Simulation summary

1. AuCuSn8 (space group C222): PET-OMat-S (machine-learned potential) wavenumber of the lowest-lying optical phonon at the Brillouin zone centre (negative if imaginary) 35.50 cm^-1
2. Sb2SeTe2 (space group Cm): PBE wavenumber of the lowest-lying optical phonon at the Brillouin zone centre (negative if imaginary) 31.98 cm^-1
3. TaNbN2 (space group P-3m1): PET-OMAD-S (machine-learned potential) wavenumber of the lowest-lying optical phonon at the Brillouin zone centre (negative if imaginary) 148.3 cm^-1
4. In3PSb2 (space group P3m1): PET-MAD-S 1.6 (machine-learned potential) wavenumber of the lowest-lying optical phonon at the Brillouin zone centre (negative if imaginary) 33.21 cm^-1
5. VNiSi (space group F-43m): PET-OMat-S (machine-learned potential) wavenumber of the lowest-lying optical phonon at the Brillouin zone centre (negative if imaginary) 281.1 cm^-1
6. TaNbCTe (space group Imm2): PBE wavenumber of the lowest-lying optical phonon at the Brillouin zone centre (negative if imaginary) 60.83 cm^-1
7. In2AlPAs2 (space group Cm): PBE wavenumber of the lowest-lying optical phonon at the Brillouin zone centre (negative if imaginary) 58.71 cm^-1
8. Ti3Cr3S (space group Cm): PET-OMat-S (machine-learned potential) wavenumber of the lowest-lying optical phonon at the Brillouin zone centre (negative if imaginary) 42.91 cm^-1
9. Ag4SeTe (space group Pc): PET-MAD-S 1.6 (machine-learned potential) (remark: doubtful) wavenumber of the lowest-lying optical phonon at the Brillouin zone centre (negative if imaginary) 27.89 cm^-1
10. PbCdTe2 (space group R-3m): PET-OMat-S (machine-learned potential) wavenumber of the lowest-lying optical phonon at the Brillouin zone centre (negative if imaginary) 30.56 cm^-1
11. TiTaRu2 (space group P4/mmm): PET-OMat-S (machine-learned potential) wavenumber of the lowest-lying optical phonon at the Brillouin zone centre (negative if imaginary) 126.2 cm^-1
12. NiCuAl (space group Imm2): PET-OMat-S (machine-learned potential) wavenumber of the lowest-lying optical phonon at the Brillouin zone centre (negative if imaginary) 176.6 cm^-1
13. HgSnCO (space group R3m): SevenNet-0 (machine-learned potential) wavenumber of the lowest-lying optical phonon at the Brillouin zone centre (negative if imaginary) 43.10 cm^-1
14. VW2Si6 (space group C2/m): PBEsol wavenumber of the lowest-lying optical phonon at the Brillouin zone centre (negative if imaginary) 166.7 cm^-1
15. TiNbGe2 (space group Cmmm): PET-OMAD-S (machine-learned potential) wavenumber of the lowest-lying optical phonon at the Brillouin zone centre (negative if imaginary) -27.34 cm^-1
16. Ru2Sb2TeS (space group P21): PBE wavenumber of the lowest-lying optical phonon at the Brillouin zone centre (negative if imaginary) 84.87 cm^-1
17. Al2AsSb (space group R3m): PBE wavenumber of the lowest-lying optical phonon at the Brillouin zone centre (negative if imaginary) 59.88 cm^-1
18. MgCdCl4 (space group P2/c): MACE-MPA-0+D3(BJ) (machine-learned potential) wavenumber of the lowest-lying optical phonon at the Brillouin zone centre (negative if imaginary) 41.74 cm^-1
19. La3Y (space group P63/mmc): PET-OMAD-S (machine-learned potential) (remark: doubtful: it relaxed to a cell whose proportions differ from the given one's by over 8%) wavenumber of the lowest-lying optical phonon at the Brillouin zone centre (negative if imaginary) -44.77 cm^-1
20. PtPdGeSi (space group Pmn21): MACE-MPA-0 (machine-learned potential) wavenumber of the lowest-lying optical phonon at the Brillouin zone centre (negative if imaginary) 52.81 cm^-1
21. CoCdAs (space group P4/nmm): MACE-MPA-0 (machine-learned potential) wavenumber of the lowest-lying optical phonon at the Brillouin zone centre (negative if imaginary) 68.34 cm^-1
22. Pb4SnS4Se (space group I4mm): PET-MAD-S 1.6 (machine-learned potential) wavenumber of the lowest-lying optical phonon at the Brillouin zone centre (negative if imaginary) -111.6 cm^-1
23. Mg2HgZnSe4 (space group Cm): PBEsol wavenumber of the lowest-lying optical phonon at the Brillouin zone centre (negative if imaginary) 27.80 cm^-1
24. Nb2WVO8 (space group Cmm2): PBEsol (remark: not the ground state) wavenumber of the lowest-lying optical phonon at the Brillouin zone centre (negative if imaginary) 133.3 cm^-1
25. Sn5S7Se3 (space group Cm): PET-OMAD-S+D3(BJ) (machine-learned potential) wavenumber of the lowest-lying optical phonon at the Brillouin zone centre (negative if imaginary) 37.29 cm^-1
26. beta-Sn3N4 (space group P63/m): PBE wavenumber of the lowest-lying optical phonon at the Brillouin zone centre (negative if imaginary) 48.52 cm^-1
27. CdHg2ZnS4 (space group Cm): PBE wavenumber of the lowest-lying optical phonon at the Brillouin zone centre (negative if imaginary) 23.55 cm^-1
28. PdPtS2 (space group P2/m): MACE-MPA-0 (machine-learned potential) wavenumber of the lowest-lying optical phonon at the Brillouin zone centre (negative if imaginary) 41.28 cm^-1
29. In3Ga2PAs4 (space group R3m): PET-OMat-S (machine-learned potential) wavenumber of the lowest-lying optical phonon at the Brillouin zone centre (negative if imaginary) 32.08 cm^-1
30. NaBiCl4 (space group C2/m): LDA wavenumber of the lowest-lying optical phonon at the Brillouin zone centre (negative if imaginary) 42.14 cm^-1
31. ZrSnS2Se2 (space group P2/m): LDA wavenumber of the lowest-lying optical phonon at the Brillouin zone centre (negative if imaginary) 32.10 cm^-1
32. Al2PAs (space group R3m): PBE wavenumber of the lowest-lying optical phonon at the Brillouin zone centre (negative if imaginary) 90.15 cm^-1